Simulation summary

We ran PBE0-D3(BJ)/SMD//B3LYP-D4 on the aqueous cleavage of the Si-H bond of Si(GeH3)(OH)2-H (a cluster model of SiGe) by F⁻ (3 further explicit waters, etchant at 1 mol/L, associative path) (remark: this method missed its lab check; the change with temperature is unreliable) and found that its log10 of the Eyring rate constant per bond (s⁻¹) at 80 °C and 1 M etchant is 1.3.
When the aqueous cleavage of the Si-O bond of Si(OH)3-OH by HF (no further explicit waters, etchant at 1 mol/L, associative path) is calculated with ωB97M-V/C-PCM//B3LYP-D4 (remark: this method missed its lab check; the change with temperature is unreliable), the log10 of the Eyring rate constant per bond (s⁻¹) at 80 °C and 1 M etchant is -2.8.
When the Si-H cleavage reaction between the NH₂O⁻ anion and the native oxide layer on Si in aqueous media (cluster model: Si(OSiH₃)₃-H) (3 extra explicit H2O, [etchant] = 1 M, associative pathway) is calculated with r²SCAN-D4/SMD//B3LYP-D4 (remark: this method missed its lab check; the change with temperature is unreliable), the log10 of the Eyring rate constant per bond (s⁻¹) at 80 °C and 1 M etchant is 6.5.
We ran LC-ωPBE-D3(BJ)/SMD//B3LYP-D4 on the aqueous cleavage of the B-N bond of B(OH)2-NHBH2 (a cluster model of boron nitride) by HF (3 extra explicit H2O, [etchant] = 1 M, associative pathway) (remark: this method missed its lab check; the change with temperature is unreliable) and found that its log10 of the Eyring rate constant per bond (s⁻¹) at 80 °C and 1 M etchant is 1.7.
We ran r²SCAN-D4/SMD//B3LYP-D4 on Ge–O scission in SiGe oxide by Cl⁻(aq) (cluster model: Ge(OH)₃-OSiH₃) (3 extra explicit H2O, [etchant] = 1 M, associative pathway) (remark: this method missed its lab check; the change with temperature is unreliable) and found that its log10 of the Eyring rate constant per bond (s⁻¹) at 80 °C and 1 M etchant is 1.3.
When the aqueous cleavage of the Si-O bond of Si(OH)2-O in the ring Si(OH)2O(SiH2O)4 (a cluster model of SiO2) by water (extra explicit H2O: 3, medium: pure water, mechanism: associative) is calculated with r²SCAN-D4/SMD//B3LYP-D4 (remark: this method missed its lab check; the change with temperature is unreliable), the log10 of the per-bond transition state theory rate in s⁻¹ at 80 °C in pure H2O is 1.0 and the log10 of the per-bond transition state theory rate in s⁻¹ at 160 °C in pure H2O is 1.3.
When Si-Ge bond oxidation in an aqueous medium with H₂O₂ as the oxidizing agent (SiGe represented by a Si(SiH₃)₂(OH)-GeH₃ cluster) (multistep oxidation in 1 M etchant with 3 extra explicit solvent waters) is calculated with r²SCAN-D4/SMD//B3LYP-D4 (remark: this method missed its lab check; the change with temperature is unreliable; ωB97M-V's barriers for Ge and SiGe are far above those from measured etch rates), the log10 of the Eyring rate constant per bond (s⁻¹) at 80 °C and 1 M etchant is 2.0.
When aqueous Ge–H oxidation of germanium, modeled as a Ge(GeH₃)(OH)₂-H cluster, with H₂O₂ as the oxidant (etchant conc. 1 M, single-step oxidation, 3 added explicit H₂O) is calculated with ωB97M-V/C-PCM//B3LYP-D4 (remark: this method missed its lab check; the change with temperature is unreliable; B3LYP-D4 and ωB97M-V disagree, so the saddle may be misplaced; probably too high, as this functional overestimates saddles with a long O-O bond; ωB97M-V's barriers for Ge and SiGe are far above those from measured etch rates), the log10 of the Eyring rate constant per bond (s⁻¹) at 80 °C and 1 M etchant is -12.3.